Formula  Space group  Case  Method  Remark  Result
gas-phase reaction NiBr2 + H2 → NiHBr + HBr  -  -  CCSD(T)//PBE0-D3(BJ)  not checked against measurements; the saddle lies below the separated products; the program warned about an electronic state; a large T1 diagnostic; oxidative addition wasn't searched  single-step enthalpy barrier at 298 K from separated reactants 108.0 kJ mol⁻¹
non-crystalline InGaZnO4  -  Zn atom (bonded to 4 O; 2.31 Å from the defect) at interstitial H (charge +1; as a hydroxyl; nearest metals Zn at 2.3 Å, Zn at 2.5 Å, In at 2.5 Å, In at 2.6 Å and In at 2.8 Å)  LAK on r2SCAN geometries  such values missed their lab check; a learned potential made the glass  ⁶⁷Zn quadrupolar coupling constant C_Q 28.5 MHz
c-BN  -  sodium at the boron position (Na_{B}), charge -2, no free-carrier scattering, 1e20 defects/cm³  HSE06 (partly with r2SCAN force constants) + T-matrix and Boltzmann transport  the same calculation in r2SCAN missed its lab check on dopants that give free carriers; the defect's scattering is probably a little low  reduction in lattice thermal conductivity at 300 K 59 %; thermal resistivity increment ΔW (300 K) 1.6 m K/kW
monoclinic ZrHfO4  Pc, #7  cobalt at the hafnium position (Co_{Hf}), net spin 3 μB at charge -2 and 2 μB at charge -3  DFT-r2SCAN  such energies were too low in their lab check  vertical photoionization energy for electron emission from charge state -3 1.48 eV